Simulation summary

With HSE06 hybrid DFT, we obtain for vanadium incorporated on the silicon sublattice neighboring a carbon-on-silicon antisite in 4H-SiC (P63mc) (4H polytype, charge -1, spin 1, on the quasi-cubic site of Si and the quasi-cubic site of Si, about C1 symmetry, nucleus: Si with 4 C at 1.85 to 1.91 Å, 3.06 Å from the atom with the most spin) (remark: the isotropic part lacks core polarization) a ²⁹Si Fermi contact term of -18.0 MHz and a ²⁹Si anisotropic hyperfine parameter b (with A∥ = a + 2b) of -0.82 MHz. With DD-PBE0 on HSE06 geometries, we obtain for an interstitial lithium atom neighboring a monovacancy in diamond cubic Si (charge +1, spin 1, about C3v symmetry, nucleus: Si with 3 Si at 2.32 to 2.35 Å and 1 Li at 2.48 Å, with the most spin, mean of 3 alike) (remark: the isotropic part lacks core polarization) a ²⁹Si Fermi contact term of -36.1 MHz and a ²⁹Si anisotropic hyperfine parameter b (with A∥ = a + 2b) of -20.6 MHz.